MgTe2O5 (011) surface in Pbcn
functional: r²SCAN
surface energy: 0.52 J/m^2

antiperovskite Er3AlC (210) surface
functional: r²SCAN
WF: 3.08 eV

NaTl3Te2 in C2/m
functional: AMSET without the carriers' screening of phonons (r2SCAN's bands fitted to HSE06's, with spin-orbit coupling)
μh (AMSET, 600 K): 18 cm² V⁻¹ s⁻¹
maximum p-type power factor at 600 K from AMSET: 5.1 μW/(cm K²)
AMSET thermopower at 600 K for 10¹⁹ cm⁻³ hole doping: 334 μV/K
peak p-type ZT at 600 K with an assumed lattice thermal conductivity: 0.27
hole mobility μh at 600 K along the second-highest-mobility axis (AMSET): 13 cm² V⁻¹ s⁻¹
1/τ_POP (holes, pure crystal, 600 K): 198.2 per ps

Nb4CrSi3 in I4/mcm
functional: r²SCAN
magnetic moment per atom: 0.00 μB per atom

K2GeTe4 (110) surface in P2_1/c
functional: r²SCAN
surface energy: 0.15 J/m^2

VW3 (114) surface in Immm
functional: r²SCAN
surface energy: 3.76 J/m^2

NiPtF6 in R-3
functional: r²SCAN
remark: without scattering by spins
lattice contribution to the thermal conductivity along a at 300 K (Boltzmann transport, r2SCAN functional): 10.59 W m⁻¹ K⁻¹
lattice thermal conductivity along the b axis at 300 K (BTE, r2SCAN): 10.59 W m⁻¹ K⁻¹
lattice contribution to the c-axis thermal conductivity at 300 K from Boltzmann transport theory at the r2SCAN level: 15.48 W m⁻¹ K⁻¹
isotopically pure average lattice thermal conductivity at 300 K (r2SCAN, BTE): 12.27 W m⁻¹ K⁻¹
maximum directional lattice thermal conductivity at 300 K from the Boltzmann transport equation with r2SCAN: 15.48 W m⁻¹ K⁻¹

M'-DyTaO4
functional: r2SCAN0
remark: 4f moments left out
magnetic moment per atom: 0.00 μB per atom

Ba2Cu2ThS5 (31-1) surface in C2/m
functional: r²SCAN
surface energy: 0.47 J/m^2

ordered Hf0.5Zr0.5W2 (110) surface in F-43m
functional: r²SCAN
surface energy: 3.26 J/m^2

BaGd2NiO5 in Immm, (010) surface
functional: r2SCAN+U
remark: with the H2O split
E_ads(H2O): -1.67 eV

Cu7V6O19 in P-1
functional: r2SCAN+U
largest atomic magnetic moment: 0.66 μB
magnetic polarization J: 0.00 T
energy advantage of parallel spin alignment over the best alternative arrangement: -4 meV per magnetic atom

Zn3Ga2Se6 in R3
functional: HSE06
mean atomic volume: 24.4 Å³/atom

ScHf2NbCo8 in R3m, (10-14) surface
functional: r²SCAN
surface energy: 2.47 J/m^2

ScCoGe in Pnma
functional: r2SCAN, with independent particles
imaginary refractive index k of the film at 365 nm: 2.18
n_film(365 nm): 2.69

Co2Mn3O8 (001) surface in Pmn2_1
functional: r²SCAN
remark: may be polar
surface energy: 0.87 J/m^2

Cs3ErS3 in C2/m
functional: r2SCAN+rVV10
mean atomic volume: 39.2 Å³/atom

olivine Mg2SiO4
functional: r²SCAN
E_f: -3.08 eV/atom
experimental value: formation enthalpy = -2170.4 kJ/mol (forsterite, 298.15 K)

Pt3ZnB in Cmcm
functional: r²SCAN
incompressibility: 194 GPa

ordered CdTe0.8S0.2 in R3m
functional: AMSET without the carriers' screening of phonons (r2SCAN's bands fitted to HSE06's, with spin-orbit coupling)
μh (AMSET, 900 K): 15 cm² V⁻¹ s⁻¹
maximum p-type power factor at 900 K from AMSET: 8.1 μW/(cm K²)
AMSET thermopower at 900 K for 10¹⁹ cm⁻³ hole doping: 347 μV/K
peak p-type ZT at 900 K with an assumed lattice thermal conductivity: 0.37
hole mobility μh at 900 K along the second-highest-mobility axis (AMSET): 22 cm² V⁻¹ s⁻¹
1/τ_POP (holes, pure crystal, 900 K): 176.6 per ps

Ti3SiN in Cmcm
functional: r²SCAN
mean atomic volume: 13.0 Å³/atom

double perovskite Sr2YIrO6 (11-3) surface in P2_1/c
functional: r²SCAN
remark: perhaps lowered by a distortion
surface energy: 1.32 J/m^2

CuCdAlTe3 (11-2) surface in Cm
functional: r²SCAN
surface energy: 0.38 J/m^2

Lu2PtN2 in I4/mmm
functional: HSE06
calculated energy band gap: 0.00 eV

Cd3BeTe4 in P-43m
functional: HSE06
calculated energy band gap: 2.03 eV

chalcopyrite GaAs0.5P0.5
functional: AMSET without the carriers' screening of phonons (r2SCAN's bands fitted to HSE06's, with spin-orbit coupling)
μh (AMSET, 600 K): 97 cm² V⁻¹ s⁻¹
maximum p-type power factor at 600 K from AMSET: 43.0 μW/(cm K²)
AMSET thermopower at 600 K for 10¹⁹ cm⁻³ hole doping: 382 μV/K
peak p-type ZT at 600 K with an assumed lattice thermal conductivity: 1.05
hole mobility μh at 600 K along the second-highest-mobility axis (AMSET): 97 cm² V⁻¹ s⁻¹
1/τ_POP (holes, pure crystal, 600 K): 34.5 per ps

InGa4Sb5 in Imm2
functional: r²SCAN
incompressibility: 51 GPa

Sr3Pd2As3 in Cmcm, gap: HSE06
functional: r2SCAN, with independent particles
absorber thickness for OD = 3 at λ = 193 nm: 68 nm
n_film(193 nm): 1.60
imaginary refractive index k of the film at 193 nm: 1.59

ZnBeO2 in Pna2_1
functional: r2SCAN+rVV10
mean atomic volume: 8.9 Å³/atom

YInSe3 in Pnma
functional: r2SCAN+rVV10
shear modulus G: 33 GPa
modulus of elasticity in tension: 84 GPa

BaAgP (11-24) surface in P6_3/mmc
functional: r2SCAN+rVV10
surface energy: 0.86 J/m^2

corundum-type Mg4Ta2O9 in P-3c1
functional: r2SCAN+rVV10
incompressibility: 167 GPa